Simulation summary

We ran PBEsol+D3(BJ) on CaSn2Zn3O6 (P4mm) (remark: doubtful: it includes the strain energy of another functional's geometry) and found that its ΔHf is -1.43 eV/atom.
When Mn6S3SeTe2 (Cm) is calculated with PBEsol+DMFT, the calculated bandgap energy is 0.60 eV.
When FeCo2InN (P4/mmm) is calculated with OFR2, the electronic density of states near the Fermi level (within about 0.2 eV) is 0.832 states/eV per atom, the spin polarization near EF is -64.50 % and the largest on-site spin moment is 2.077 Bohr magnetons.
We ran SevenNet-l3i5 (machine-learned potential) on IrCoSi (P4/nmm) and found that its shear modulus (VRH average) is 56.81 GPa, its Young's modulus (Voigt–Reuss–Hill average) is 160.1 GPa, its c11 is 319.5 GPa, its c12 is 254.3 GPa, its c13 is 269.1 GPa and its c33 is 465.7 GPa.
When Co5Pt2Ni (R3m) is calculated with DFT-r2SCAN, the ΔHf is 0.01 eV/atom.
We ran rVV10 on C14H14Cl2N2OZn (P-1) (at 1 GPa) (remark: doubtful: the cell isn't fully relaxed) and found that its CBM effective mass is 5.92 mₑ.
We ran DFT-HSE06 on LiLuO2 (I41/amd) and found that its calculated bandgap energy is 5.93 eV.
We ran DFT-r2SCAN on HfPdNiAl (F-43m) and found that its V/N is 15.1 Å3/atom.